Calculated properties

CaMgNi3Si [R3m]
functional: PBE
density: 5.09 g/cm³
energy above competing phases: 29 meV/atom
cohesive energy: 4.12 eV/atom
states at Fermi level: 0.44 per eV per atom

CsFeSi2O6 [P1]
functional: r²SCAN+U
density: 3.52 g/cm³

LuNiGa [Pnma]
functional: r²SCAN
energy of formation: -0.67 eV/atom

NiTcF6 [P-31c]
functional: r²SCAN+U
lead of parallel spins with both orders on one structure: -23.3 meV per magnetic atom
change of the lead of parallel spins for each 1% more volume: 2.26 meV per magnetic atom
size of the moments with parallel spins over that in the opposed order: 1.02
excess volume of parallel spins over the opposed order: 1.16 %
size of the change in the lead of parallel spins for 1% more volume: 2.26 meV per magnetic atom
size of the change of volume that would bring the two orders level: 9.3 %

EuPdGa2 [Cmcm]
functional: r²SCAN
bulk modulus: 52 GPa

(POCl3)2(Cl2) [P-1]
functional: r²SCAN+D4
volume: 26.3 Å³/atom

KLa2NbO6 [P21/c]
functional: HSE06
calculated band gap: 5.23 eV

Ba2Pb(AsO4)2 [R-3m]
functional: r²SCAN
volume: 15.4 Å³/atom

Y2Ir3Ge5 [Ibam]
functional: r²SCAN
energy of formation: -0.78 eV/atom

spinel GeSi2N4
functional: PBE
calculated band gap: 3.02 eV

YOsB [Pnma], no spin
functional: r²SCAN
shear modulus: 30 GPa
Young's modulus: 81 GPa

Ba2La3Cu4O11 [I4mm]
functional: r²SCAN
calculated band gap: 0.00 eV

Tl2Ag2GeTe4 [Fmm2]
functional: r²SCAN+rVV10
density: 7.53 g/cm³
energy above competing phases: -2 meV/atom
cohesive energy: 2.99 eV/atom

Li2ScInBr6 [P21]
functional: r²SCAN+rVV10
energy of formation: -1.58 eV/atom

Ca2La2O5 [Cmcm]
functional: HSE06
calculated band gap: 4.15 eV

Re3Se4Br [P-1]
functional: r²SCAN+rVV10
density: 8.50 g/cm³
energy above competing phases: -28 meV/atom
cohesive energy: 5.03 eV/atom

KPF6 [F-43m]
functional: PBE0
calculated least direct gap: 10.58 eV
density: 2.19 g/cm³
energy above competing phases: 8 meV/atom
measured: KPF6 (phase not stated): density = 2.55 g/cm³ (298 K)

MgInGaTe4 [I-4], start: r²SCAN
functional: G0W0@r²SCAN
least direct gap by G0W0 from r2SCAN: 2.64 eV
excess of the least direct gap over the band gap by G0W0 from r2SCAN: 0.00 eV

Li5Sn [Cmcm]
functional: r²SCAN
shear modulus: 20 GPa
Young's modulus: 48 GPa

Na3Co2SbO6 [C2/m]
functional: r²SCAN
density: 5.08 g/cm³
energy above competing phases: 0 meV/atom
cohesive energy: 4.31 eV/atom

VNi3Al2 [P-3m1]
functional: PBE
energy of formation: -0.47 eV/atom

LiFeSi2O6 [P-4]
functional: r²SCAN+U
net moment: 0.00 μB/atom

KPdF3 [I4/mcm]
functional: r²SCAN
energy of formation: -2.13 eV/atom

InTeF7 [P21]
functional: an optimally tuned hybrid (PBE-based)
tuned share of exact exchange at short range: 40.4 %
spread of the Wannier function that it's tuned on: 0.64 Å²

RbBe2CN3 [Cmcm]
functional: r²SCAN+rVV10
bulk modulus: 78 GPa

CdGeN2 [Pmc21]
functional: HSEsol
energy of formation: -0.04 eV/atom

ThRhH6 [P-6]
functional: r²SCAN
energy of formation: -0.31 eV/atom

Ga3V(OH)12 [P1]
functional: HSE06
calculated band gap: 3.39 eV

Ag2MnF6 [P-3m1]
functional: HSE06
calculated least direct gap: 3.69 eV

double perovskite Sr2AlTaO6
functional: PBE
bulk modulus: 169 GPa

half-Heusler LiZnAs [F-43m]
functional: HSE06
calculated band gap: 1.64 eV
measured: band gap = 1.5 eV (direct)

NiSnF6 [R-3]
functional: r²SCAN+U
largest atomic moment: 1.76 μB
magnetisation: 0.00 T
lead of parallel spins over the best other order: -1 meV per magnetic atom